Calculated properties

* Ca1 La2 N6 V2 [I4/mmm]: the learned potential PET-OMATPES, at its own relaxed structure and not DFT's volume of the structure optimised with an ML potential alone 13.42 Å^3/atom, formation energy of the structure optimised solely with a machine-learnt potential -1.381 eV atom⁻¹, energy above the hull after geometry optimization with a machine-learning force field alone 44 meV/atom
* Ir1 La2 O6 [P2/c]: a learned potential, which relaxed it where DFT didn't volume of the structure optimised with an ML potential alone 14.56 Å^3/atom, formation energy of the structure optimised solely with a machine-learnt potential -2.387 eV atom⁻¹, energy above the hull after geometry optimization with a machine-learning force field alone 78 meV/atom
* Bi1 La1 S3 [P21/m]: a learned potential, which relaxed it where DFT didn't volume of the structure optimised with an ML potential alone 26.80 Å^3/atom, formation energy of the structure optimised solely with a machine-learnt potential -1.310 eV atom⁻¹, energy above the hull after geometry optimization with a machine-learning force field alone 107 meV/atom
* Nb1 Si1 Ti1 [I4/mmm]: the learned potential PET-MAD, at its own relaxed structure and not DFT's volume of the structure optimised with an ML potential alone 15.69 Å^3/atom, formation energy of the structure optimised solely with a machine-learnt potential -0.683 eV atom⁻¹, energy above the hull after geometry optimization with a machine-learning force field alone 58 meV/atom
* Sc2Fe3Si4 [Pmc21]: a learned potential, which relaxed it where DFT didn't volume of the structure optimised with an ML potential alone 14.11 Å^3/atom, formation energy of the structure optimised solely with a machine-learnt potential -0.507 eV atom⁻¹, energy above the hull after geometry optimization with a machine-learning force field alone 107 meV/atom
* Cs1 O5 Ta1 Zr1 [P21/m]: the learned potential PET-MAD, at its own relaxed structure and not DFT's volume of the structure optimised with an ML potential alone 17.46 Å^3/atom, formation energy of the structure optimised solely with a machine-learnt potential -3.155 eV atom⁻¹, energy above the hull after geometry optimization with a machine-learning force field alone 36 meV/atom
* Al1 B1 Be1 O4 [P21]: a learned potential, which relaxed it where DFT didn't volume of the structure optimised with an ML potential alone 9.34 Å^3/atom, formation energy of the structure optimised solely with a machine-learnt potential -2.916 eV atom⁻¹, energy above the hull after geometry optimization with a machine-learning force field alone 213 meV/atom
* Mg3 Sr5 [I4/mcm]: the learned potential PET-MAD, at its own relaxed structure and not DFT's volume of the structure optimised with an ML potential alone 43.71 Å^3/atom, formation energy of the structure optimised solely with a machine-learnt potential -0.011 eV atom⁻¹, energy above the hull after geometry optimization with a machine-learning force field alone 60 meV/atom
* Pb2 Pd3 Te2 [R-3m]: a learned potential, which relaxed it where DFT didn't volume of the structure optimised with an ML potential alone 22.33 Å^3/atom, formation energy of the structure optimised solely with a machine-learnt potential -0.380 eV atom⁻¹, energy above the hull after geometry optimization with a machine-learning force field alone -9 meV/atom
* Ba1 N4 P2 [Ima2]: the learned potential PET-MAD, at its own relaxed structure and not DFT's volume of the structure optimised with an ML potential alone 13.31 Å^3/atom, formation energy of the structure optimised solely with a machine-learnt potential -1.061 eV atom⁻¹, energy above the hull after geometry optimization with a machine-learning force field alone -361 meV/atom
* Cu2 Ho1 Mg1 Zn2 [P-4m2]: the learned potential PET-OMat, at its own relaxed structure and not DFT's volume of the structure optimised with an ML potential alone 16.62 Å^3/atom, formation energy of the structure optimised solely with a machine-learnt potential -0.259 eV atom⁻¹, energy above the hull after geometry optimization with a machine-learning force field alone 25 meV/atom
* B2 Ni3 P1 V3 [P-62m]: a learned potential, which relaxed it where DFT didn't volume of the structure optimised with an ML potential alone 10.28 Å^3/atom, formation energy of the structure optimised solely with a machine-learnt potential -0.529 eV atom⁻¹, energy above the hull after geometry optimization with a machine-learning force field alone 128 meV/atom
* Na3Lu3Te2O12 [P1]: a learned potential, which relaxed it where DFT didn't volume of the structure optimised with an ML potential alone 12.10 Å^3/atom, formation energy of the structure optimised solely with a machine-learnt potential -2.540 eV atom⁻¹, energy above the hull after geometry optimization with a machine-learning force field alone -4 meV/atom
* B1 C3 N3 Ru1 [Imma]: a learned potential, which relaxed it where DFT didn't volume of the structure optimised with an ML potential alone 10.93 Å^3/atom, formation energy of the structure optimised solely with a machine-learnt potential 0.120 eV atom⁻¹, energy above the hull after geometry optimization with a machine-learning force field alone 464 meV/atom
* Mn1 O4 V1 [P-1]: a learned potential, which relaxed it where DFT didn't volume of the structure optimised with an ML potential alone 10.10 Å^3/atom, formation energy of the structure optimised solely with a machine-learnt potential -2.214 eV atom⁻¹, energy above the hull after geometry optimization with a machine-learning force field alone 19 meV/atom
* Ca1 Cl4 Na2 [Imma]: the learned potential PET-MAD, at its own relaxed structure and not DFT's volume of the structure optimised with an ML potential alone 27.36 Å^3/atom, formation energy of the structure optimised solely with a machine-learnt potential -2.364 eV atom⁻¹, energy above the hull after geometry optimization with a machine-learning force field alone 13 meV/atom
* Eu2 La1 Ni1 O6 [P-1]: the learned potential PET-OMATPES, at its own relaxed structure and not DFT's volume of the structure optimised with an ML potential alone 13.70 Å^3/atom, formation energy of the structure optimised solely with a machine-learnt potential -2.764 eV atom⁻¹, energy above the hull after geometry optimization with a machine-learning force field alone 76 meV/atom
* Mn1 Ni1 O5 S1 [C2/c]: a learned potential, which relaxed it where DFT didn't volume of the structure optimised with an ML potential alone 11.36 Å^3/atom, formation energy of the structure optimised solely with a machine-learnt potential -1.641 eV atom⁻¹, energy above the hull after geometry optimization with a machine-learning force field alone 90 meV/atom
* Cs3Mo3Se4 [P63/m]: the learned potential PET-MAD, at its own relaxed structure and not DFT's volume of the structure optimised with an ML potential alone 34.33 Å^3/atom, formation energy of the structure optimised solely with a machine-learnt potential -0.952 eV atom⁻¹, energy above the hull after geometry optimization with a machine-learning force field alone 47 meV/atom
* Gd8O8Br3 [P4/mmm]: the learned potential PET-OMATPES, at its own relaxed structure and not DFT's volume of the structure optimised with an ML potential alone 20.01 Å^3/atom, formation energy of the structure optimised solely with a machine-learnt potential -3.058 eV atom⁻¹, energy above the hull after geometry optimization with a machine-learning force field alone 94 meV/atom
* Fe2 Mo1 [P63/mmc]: a learned potential, which relaxed it where DFT didn't volume of the structure optimised with an ML potential alone 12.25 Å^3/atom, formation energy of the structure optimised solely with a machine-learnt potential 0.126 eV atom⁻¹, energy above the hull after geometry optimization with a machine-learning force field alone 126 meV/atom
* O12 Pb3 Ti2 V2 [I4/mmm]: a learned potential, which relaxed it where DFT didn't volume of the structure optimised with an ML potential alone 13.07 Å^3/atom, formation energy of the structure optimised solely with a machine-learnt potential -2.225 eV atom⁻¹, energy above the hull after geometry optimization with a machine-learning force field alone 121 meV/atom
* Cd4 Gd1 Pt2 [I4/mmm]: the learned potential PET-OMATPES, at its own relaxed structure and not DFT's volume of the structure optimised with an ML potential alone 19.96 Å^3/atom, formation energy of the structure optimised solely with a machine-learnt potential -0.351 eV atom⁻¹, energy above the hull after geometry optimization with a machine-learning force field alone 214 meV/atom
* As1 Ba1 F1 Na2 O4 [I4/mcm]: the learned potential PET-MAD, at its own relaxed structure and not DFT's volume of the structure optimised with an ML potential alone 14.21 Å^3/atom, formation energy of the structure optimised solely with a machine-learnt potential -2.408 eV atom⁻¹, energy above the hull after geometry optimization with a machine-learning force field alone 26 meV/atom
* Hg1 O2 Tl2 [P-3m1]: the learned potential PET-MAD, at its own relaxed structure and not DFT's volume of the structure optimised with an ML potential alone 24.15 Å^3/atom, formation energy of the structure optimised solely with a machine-learnt potential -0.599 eV atom⁻¹, energy above the hull after geometry optimization with a machine-learning force field alone 22 meV/atom
* LiTbHg5 [I-4m2]: a learned potential, which relaxed it where DFT didn't volume of the structure optimised with an ML potential alone 20.96 Å^3/atom, formation energy of the structure optimised solely with a machine-learnt potential -0.350 eV atom⁻¹, energy above the hull after geometry optimization with a machine-learning force field alone 63 meV/atom
* CsBa2SiO6 [Ibam]: a learned potential, which relaxed it where DFT didn't volume of the structure optimised with an ML potential alone 17.12 Å^3/atom, formation energy of the structure optimised solely with a machine-learnt potential -2.500 eV atom⁻¹, energy above the hull after geometry optimization with a machine-learning force field alone 175 meV/atom
* As1 Cu1 Fe1 O5 [C2/c]: a learned potential, which relaxed it where DFT didn't volume of the structure optimised with an ML potential alone 11.65 Å^3/atom, formation energy of the structure optimised solely with a machine-learnt potential -1.374 eV atom⁻¹, energy above the hull after geometry optimization with a machine-learning force field alone 44 meV/atom
* Al2 Pt3 Y2 [Immm]: a learned potential, which relaxed it where DFT didn't volume of the structure optimised with an ML potential alone 18.75 Å^3/atom, formation energy of the structure optimised solely with a machine-learnt potential -1.057 eV atom⁻¹, energy above the hull after geometry optimization with a machine-learning force field alone 148 meV/atom
* Na1 Ru2 Si2 [I4/mmm]: the learned potential PET-MAD, at its own relaxed structure and not DFT's volume of the structure optimised with an ML potential alone 16.35 Å^3/atom, formation energy of the structure optimised solely with a machine-learnt potential -0.371 eV atom⁻¹, energy above the hull after geometry optimization with a machine-learning force field alone 157 meV/atom
* B7 Se2 [P-1]: a learned potential, which relaxed it where DFT didn't volume of the structure optimised with an ML potential alone 11.17 Å^3/atom, formation energy of the structure optimised solely with a machine-learnt potential -0.122 eV atom⁻¹, energy above the hull after geometry optimization with a machine-learning force field alone 18 meV/atom
* Pb2InF7 [R-3]: the learned potential PET-MAD, at its own relaxed structure and not DFT's volume of the structure optimised with an ML potential alone 18.40 Å^3/atom, formation energy of the structure optimised solely with a machine-learnt potential -2.547 eV atom⁻¹, energy above the hull after geometry optimization with a machine-learning force field alone 156 meV/atom